Simulation summary

r²SCAN+rVV10 run on CsK4AuBi2 (P63/mmc) finished: mean Bader basin volume (Cs) = 41.8 Å³, mean Bader basin volume (K) = 27.3 Å³, mean Bader basin volume (Au) = 40.2 Å³, mean Bader basin volume (Bi) = 69.6 Å³
r2SCAN run on W5Ir6Pt (Immm) finished: mean Bader basin volume (W) = 12.9 Å³, mean Bader basin volume (Ir) = 16.3 Å³, mean Bader basin volume (Pt) = 16.1 Å³
r2SCAN run on NaN2HO6 (C2/c) finished: mean Bader basin volume (Na) = 9.3 Å³, mean Bader basin volume (N) = 5.8 Å³, mean Bader basin volume (H) = 1.2 Å³, mean Bader basin volume (O) = 15.2 Å³
r2SCAN run on Ge₂IrMg₂ (P4/mbm, No. 127) finished: mean Bader basin volume (Mg) = 6.0 Å³, mean Bader basin volume (Ir) = 27.5 Å³, mean Bader basin volume (Ge) = 22.9 Å³